Computed values

## BaZn2SiGe (space group Imm2)
DFT (PBEsol) results
atomic volume: 20 A^3/atom

## wolframite-type NiWO4, ε_biax = +0.75% in the (010) plane
HSE06 hybrid DFT results
remark: not the ground state
maximum distance from Ni to its first-shell neighbors: 2.093 Å
lattice strain Δd/d0 of the (010) planes: -0.671 %

## ZrRuI6 (space group P31m)
DD-r2SCANH results
theoretical smallest valence-to-conduction band gap at the same k-point: 2.746 eV

## BeAl2Te2Se2 (space group P1)
WC results
remark: doubtful: it includes the strain energy of another functional's geometry
formation energy from the elements: -0.6 eV atom⁻¹

## Ti2Ge3C5 (space group R3m)
r2SCAN meta-GGA results
lowest Γ-point phonon frequency excluding acoustic modes (imaginary reported as negative): 87.33 cm^-1
Tr(κL)/3 at 300 K: 92.52 W/mK
basal-plane (⊥ c) lattice thermal conductivity at T = 300 K: 117.3 W/mK
isotropic average of the lattice thermal conductivity tensor at 300 K in the absence of isotopic disorder: 150.1 W/mK

## Ti6PtAu (space group Pm-3)
DFT (PBEsol) results
resistivity ρ at 300 K: 48 μΩ-cm

## Hg3BeSeTe3 (space group Pmm2)
r2SCAN-L results
atomic volume: 31 A^3/atom

## TiReSeTe3 (space group P3m1)
r2SCAN+rVV10 results
remark: doubtful
highest spin magnetic moment among all atomic sites: 0.368 μ_B